Simulation summary

With vdW-DF-cx, we obtain for LiVCoAl [F-43m] (+2.4% (001) biaxial strain, out-of-plane dimension fixed) an energy relative to the unstrained structure of 13.17 meV/atom and an average in-plane normal stress (+ tensile, − compressive) of 7.279 GPa.
With SevenNet-0+D3(BJ) (machine-learned potential), we obtain for In2Al3N5 [R3m] (+2% isotropic strain within the (0001) plane) an energy relative to the unstrained structure of 10.98 meV/atom and an average in-plane normal stress (+ tensile, − compressive) of 6.853 GPa.
With r2SCAN, we obtain for Rb2PdF3Cl [Amm2] (+6.75% shear deformation between [001] and [010]) an energy relative to the unstrained structure of 4.276 meV/atom and a shear stress of 0.907 GPa.
Calculations on inverse perovskite Sr3PbO (+1% isotropic strain within the (110) plane) with HISS+SOC yield an energy relative to the unstrained structure of 1.963 meV/atom and an average in-plane normal stress (+ tensile, − compressive) of 1.122 GPa.
With LDA, we obtain for PbSi5 [C2/m] (+2.4% (001) biaxial strain, out-of-plane dimension fixed) an energy relative to the unstrained structure of 14.36 meV/atom and an average in-plane normal stress (+ tensile, − compressive) of 4.066 GPa.
With PBEsol, we obtain for Sc2CuAgSn2S6 [Cm] (uniaxial [100] strain of -1%) an energy relative to the unstrained structure of 0.245 meV/atom and a uniaxial tensile stress (negative in compression) of -0.379 GPa.
With PET-MAD-S 1.6 (machine-learned potential), we obtain for t-zirconia (-1% isotropic strain within the (100) plane) an energy relative to the unstrained structure of 2.124 meV/atom and an average in-plane normal stress (+ tensile, − compressive) of -3.078 GPa.
With PBEsol, we obtain for La2Y2O4TeSe [Amm2] (+2% isotropic strain within the (001) plane) an energy relative to the unstrained structure of 8.793 meV/atom and an average in-plane normal stress (+ tensile, − compressive) of 3.522 GPa.
Calculations on zinc-blende GaN [F-43m] (-3% uniaxial strain along [111]) with PET-OMat-S (machine-learned potential) yield an energy relative to the unstrained structure of 11.81 meV/atom and a uniaxial tensile stress (negative in compression) of -10.59 GPa.
Calculations on B3NP2 [Imm2] (-1.5% uniaxial strain along [010]) with r2SCAN yield an energy relative to the unstrained structure of 3.603 meV/atom and a uniaxial tensile stress (negative in compression) of -7.869 GPa.
Calculations on MgV2S6 [C2/m] (+3% isotropic strain within the (001) plane) with r2SCAN yield an energy relative to the unstrained structure of 7.497 meV/atom and an average in-plane normal stress (+ tensile, − compressive) of 1.663 GPa.
With PET-OMAD-S+D3(BJ) (machine-learned potential), we obtain for Al2B3N5 [Imm2] (-2% isotropic strain within the (001) plane) an energy relative to the unstrained structure of 9.894 meV/atom and an average in-plane normal stress (+ tensile, − compressive) of -10.96 GPa.